Relaxed structures from a DFT study of the gas-phase ligand exchange IrCl(CO)3 + Al(N(CH3)2)3 → Ir(N(CH3)2)(CO)3 + Al(N(CH3)2)2Cl

They can include metastable forms and fragments. Learned potentials proposed many of the starting structures.

A free molecule (5 C, 6 H, 1 Ir, 1 N and 3 O atoms, singlet), relaxed in ωB97X-D3(BJ):
16
pbc="F F F"
Ir -0.986 0.788 -0.193
C 1.072 -1.355 -0.895
H 1.127 -2.43 -0.638
H 2.114 -0.995 -1.009
H 0.572 -1.282 -1.869
N 0.355 -0.627 0.141
C 1.008 -0.871 1.418
H 0.459 -0.419 2.254
H 2.047 -0.484 1.433
H 1.065 -1.957 1.617
C -0.711 0.802 -2.097
O -0.521 0.933 -3.213
C -2.557 1.812 -0.452
O -3.534 2.391 -0.6
C -0.818 1.563 1.561
O -0.69 2.131 2.541

The products' complex (1 Al, 9 C, 1 Cl, 18 H, 1 Ir, 3 N and 3 O atoms, singlet), relaxed in ωB97X-D3(BJ):
36
pbc="F F F"
Ir 0.232 -1.754 -0.364
C 0.367 -2.924 1.1
O 0.443 -3.617 2.008
C 1.73 -2.426 -1.624
O 2.285 -3.268 -2.154
C -1.269 -2.714 -0.958
O -2.2 -3.278 -1.315
Cl 1.333 2.763 -0.78
Al 0.197 1.101 -0.044
C 1.366 -0.286 2.126
H 1.95 -1.146 2.496
H 0.337 -0.372 2.493
H 1.807 0.632 2.549
N 1.387 -0.232 0.653
C 2.787 -0.121 0.212
H 2.843 0.019 -0.873
H 3.271 0.749 0.685
H 3.352 -1.031 0.481
C -2.043 0.663 1.693
H -1.993 0.723 2.8
H -1.816 -0.378 1.407
H -3.097 0.864 1.412
N -1.127 1.585 1.058
C -1.409 2.959 1.424
H -2.436 3.26 1.129
H -0.706 3.648 0.934
H -1.329 3.117 2.519
C 0.424 0.182 -2.76
H 0.164 1.148 -3.222
H 1.501 0.189 -2.56
H 0.202 -0.627 -3.478
N -0.336 -0.011 -1.513
C -1.772 0.117 -1.82
H -2.373 -0.023 -0.914
H -1.989 1.12 -2.225
H -2.082 -0.629 -2.572
